Calculated properties

formula; space group; method; Poisson's ratio (Hill average); longitudinal speed of sound in a polycrystal [km/s]; transverse speed of sound in a polycrystal [km/s]; elastic Debye temperature [K]
CdNbCu4; F-43m; PBEsol; 0.327; 5.110; 2.592; 363.1